Computed values

BEEF-vdW gives magnesium at the manganese position (site 2 of 2) in calcium manganese tin oxide CaMn₂SnO₆ (R3) (sublattice concentration 1/8) (remark: doubtful: it includes the strain energy of another functional's geometry) a substitution energy of -2.44 eV. r2SCAN+D3(BJ) gives Mo₃TiS₂Se₆ (Cm) a lattice constant a of 26.03 Å, a lattice constant b of 3.299 Å and a lattice constant c of 5.748 Å. r²SCAN predicts that Sn₂Si₅C (Cm) has a calculated band gap of 0.00 eV. r²SCAN gives a neutral tellurium antisite on the titanium site in TiZrAs₂Te₂ (Imm2) (30-atom supercell, referenced to the pure elements) a defect formation energy of 4.75 eV. GGA-PBEsol gives the (110) surface of CoPdZn2 (P4/mmm) (6.2 Å film) a density of states within about 0.2 eV of the Fermi level of 1.023 states/eV per atom, a spin polarisation near the Fermi level of -65.54 % and a largest spin moment on one atom of 1.236 μB. AM05 predicts that a neutral strontium vacancy (site 1 of 2) in strontium orthogermanate (Sr₂GeO₄) (P2₁/m) (periodic cell with 28 atoms) has a net spin moment of the cell of 2 μB and a largest spin moment on one atom of 0.488 μB. GGA-PBEsol gives the strontium chromium molybdenum oxide Sr₄CrMoO₈ (Cmmm) (remark: doubtful) a shear modulus (Hill average) of 70.07 GPa, a Young's modulus (Hill average) of 180.0 GPa, a highest zone-centre vibration of the computed cell of 781.8 cm⁻¹, an energy of mixing from Sr2MoO4 and Sr2CrO4 in the I4/mmm structure of -40.45 meV/atom, a Poisson's ratio (Hill average) of 0.285 and a longitudinal speed of sound in a polycrystal of 6.441 km/s. rVV10 predicts that Nb₁₀SeO₃ (Amm2) has an energy of formation of -0.86 eV/atom. r²SCAN predicts that Ga₃In₂PSb₄ (R3m) has an energy of formation of -0.20 eV/atom. GGA-PBEsol gives the (110) surface of intermetallic SrCaAuAl (Amm2) (film 6.2 angstroms in thickness) a calculated band gap of 0.00 eV. HSE gives the (112̄0) surface of tantalum chromium gallium carbide TaCrGaC (P3̄m1) (film 7.5 angstroms in thickness) a density of states within about 0.2 eV of the Fermi level of 0.313 states/eV per atom, a spin polarisation near the Fermi level of 21.59 % and a largest spin moment on one atom of 2.945 μB. rVV10 predicts that a 2D sheet of TaHfS₂Se₂ (Cm) (layer number N = 1) (remark: doubtful) has a work function of 5.00 eV. HSE predicts that a neutral ruthenium vacancy in intermetallic Nb₆RuIn (Pm3̄) (periodic cell with 32 atoms) has a density of states within about 0.4 eV of the Fermi level of 0.704 states/eV per atom. r2SCAN+D3(BJ) predicts that a neutral C vacancy (site 5 of 7) in TiHf5NbC7 (Cm) (42-atom cell) has a density of states within about 0.4 eV of the Fermi level of 0.197 states/eV per atom. r²SCAN gives iron at the aluminum position (2-fold site) in intermetallic BaNi₂Al₉ (P6/mmm) (sublattice concentration 1/18) a density of states within about 0.4 eV of the Fermi level of 0.311 states/eV per atom, a spin polarisation near the Fermi level of -18.38 %, a net spin moment of the cell of 3.056 μB and a largest spin moment on one atom of 2.796 μB. HSE predicts that Cs substituting for K in KCNSe (P21/c) (1 in 8) has a lattice constant a of 4.691 Å, a lattice constant b of 7.881 Å, a lattice constant c of 12.16 Å, a mean distance from the doped site to its 3 nearest neighbours of 3.258 Å and a change in volume per atom of 2.558 %. r2SCAN+D3(BJ) gives B₅As₃Sb₂ (C2) an energy of formation of 0.09 eV/atom. r²SCAN gives bromine at the sulfur position (site 2 of 2) in Y₄CSeS₂ (P2/m) (sublattice concentration 1/8) a substitution energy of 1.13 eV. DFT-LDA gives the hafnium tantalum molybdenum carbide Hf₂Ta₃Mo₃C₈ (P1) a density of states within about 0.4 eV of the Fermi level of 0.314 states/eV per atom. PET-MAD-S 1.6 (machine-learned potential) gives the (110) surface of intermetallic ScPt₂In (P4/mmm) (film 12.1 angstroms in thickness) a surface energy of 1.02 J/m2. r²SCAN predicts that the (101̄0) surface of intermetallic Y₂FeCo₃ (P6₃/mmc) (film 8.8 angstroms in thickness) (remark: doubtful: it includes the strain energy of another functional's geometry) has a surface energy of 1.27 J/m2. r²SCAN predicts that tungsten at the gold position in L10 CuAu (sublattice concentration 1/16) has a density of states within about 0.4 eV of the Fermi level of 0.356 states/eV per atom. r²SCAN gives the (010) surface of intermetallic Ag₅Cu₄ (Fmm2) (film 11.8 angstroms in thickness) a surface energy of 1.10 J/m2. r²SCAN predicts that the (100) surface of intermetallic Cu₃In (I4/mmm) (film 5.7 angstroms in thickness) has a surface energy of 1.30 J/m2.